{"compound": "FePd6Al", "space_group": "P4/mmm", "method": "rMS-RPBEl", "density of states within about 0.4 eV of the Fermi level [states/eV per atom]": 0.752, "spin polarisation near the Fermi level [%]": -11.04, "largest spin moment on one atom [μB]": 3.439}
{"compound": "SnGe3STe2Se", "space_group": "P1", "method": "SG4", "elastic Debye temperature [K]": 243.7}
{"compound": "rhombohedral NiSnO3", "space_group": "No. 161", "method": "mBJ", "largest spin moment on one atom [μB]": 1.774}
{"compound": "rhombohedral Hg2Zn3Se2Te3", "space_group": "No. 160", "method": "PBEsol", "volume [Å³/atom]": 28.2}
{"compound": "Mn3Fe2Co2", "space_group": "R-3m", "method": "MACE-MPA-0 (machine-learned potential)", "remark": "without LO-TO splitting", "highest zone-center phonon [cm-1]": 197}
{"compound": "orthorhombic CuSbS", "space_group": "No. 62", "system": "substitutional Bi on the Sb site, site fraction 1/8", "method": "HSE06", "calculated widest gap near the Fermi level [eV]": 0.691, "calculated gap between filled and empty levels [eV]": 0.691}
{"compound": "cubic K3CrH6", "space_group": "No. 225", "system": "neutral Cr interstitial, supercell size: 40 atoms, reference: pure elements", "method": "PET-OMat-S (machine-learned potential)", "formation energy [eV]": 3.14}
{"compound": "orthorhombic K2RbTlCd2Si2S8", "space_group": "No. 16", "method": "CAM-B3LYP", "calculated band gap [eV]": 6.64}
{"compound": "rhombohedral BaNiCu2", "space_group": "No. 166", "method": "r2SCAN+rVV10", "density of states within about 0.2 eV of the Fermi level [states/eV per atom]": 0.552, "mean Fermi velocity [10⁵ m/s]": 4.687}
{"compound": "HfFeNiSi2", "space_group": "I-4m2", "system": "(100) surface, 3.7 Å film", "method": "HISS", "remark": "doubtful", "calculated band gap [eV]": 0.28}
{"compound": "triclinic Zn8CdSe9", "space_group": "No. 1", "system": "distant pair", "method": "PBEsol", "calculated widest gap near the Fermi level [eV]": 1.105, "calculated gap between filled and empty levels [eV]": 1.105}
{"compound": "monoclinic V4W5", "space_group": "No. 12", "system": "(001) surface, 6.5 Å thick", "method": "HSE06", "remark": "doubtful: it includes the strain energy of another functional's geometry", "surface energy [J/m2]": 3.93}
{"compound": "Rh2Sn", "space_group": "Pnma", "method": "r²SCAN", "density of states within about 0.4 eV of the Fermi level [states/eV per atom]": 0.688}
{"compound": "trigonal Zr2TiCN2", "space_group": "No. 156", "system": "substitutional Mo on the Zr site (next to 3 C and 3 N), Mo doping level: 25%", "method": "rSCAN", "density of states within about 0.4 eV of the Fermi level [states/eV per atom]": 0.360}
{"compound": "tetragonal Y5PtTe4", "space_group": "No. 139", "system": "(110) surface, 6.0 Å thick", "method": "r²SCAN", "density of states within about 0.2 eV of the Fermi level [states/eV per atom]": 0.819}
{"compound": "tetragonal InSn3Se4", "space_group": "No. 123", "system": "(110) surface, 8.9 Å thick", "method": "PET-OMat-S (machine-learned potential)", "surface energy [J/m2]": 0.18}